alpha-quartz SiO2 (P3221), Ge on Si's site next to interstitial O, charge -1, spin 1/2, about C1 symmetry, nucleus: O with 2 Si at 1.60 to 1.61 Å, 2.76 Å from the atom with the most spin
functional: DD-PBE0 on HSE06 geometries
isotropic ¹⁷O hyperfine coupling a: -4.71 MHz
axial ¹⁷O hyperfine coupling b (A∥ = a + 2b): -1.32 MHz
quadrupole coupling eQVzz/h of ¹⁷O: -5.79 MHz
net spin on the atom (in its Voronoi cell): 0.007 electrons

monoclinic HfO2 (P21/c), interstitial Hf, charge -1, spin 1/2, about C1 symmetry, nucleus: O with 5 Hf at 2.12 to 2.30 Å, 2.19 Å from the atom with the most spin
functional: r²SCAN on HSE06 geometries
remark: in a test radical the isotropic part was over 25% off the all-electron value
isotropic ¹⁷O hyperfine coupling a: -15.4 MHz
axial ¹⁷O hyperfine coupling b (A∥ = a + 2b): -1.11 MHz